First-principles data

## ordered W0.5Mo0.5S2 (P-6m2, No. 187), -1.2% biaxial strain in the (0001) plane
PBE+D3(BJ) results
volume: 17.0 Å³/atom

## SnTiSi2O8 (Pmmm), on the lattice of SnGeSi2O8
PBE results
remark: without LO-TO splitting
highest optical phonon frequency at Γ: 904 cm⁻¹

## Bi3SbTe6 (Pm, No. 6)
PBE+D3(BJ) results
minimum first-shell distance around Bi: 3.044 angstrom
largest Bi–ligand distance in the first coordination shell: 3.246 angstrom

## Cu2S (Pn-3m, No. 224)
WC results
remark: without LO-TO splitting
highest optical phonon frequency at Γ: 458 cm⁻¹

## ordered Cd0.8Hg0.2S (R3m, No. 160)
PET-OMat-S (machine-learned potential) results
compression modulus: 53 GPa

## MoTi2VO8 (Cmm2, No. 35)
PBE results
formation energy: -2.56 eV atom⁻¹

## Fe5Co3Pt2 (P4/mmm)
PBEsol results
a: 2.730 angstrom
length of lattice vector c: 16.04 angstrom
theoretical density: 11.75 g/cc
mean nearest-neighbour (NN) spacing: 2.484 angstrom
minimum first-shell distance around Fe: 2.390 angstrom
largest Fe–ligand distance in the first coordination shell: 2.922 angstrom

## HfSiC2 (R3m)
HSE06@PBE results
theoretical band gap: 2.07 eV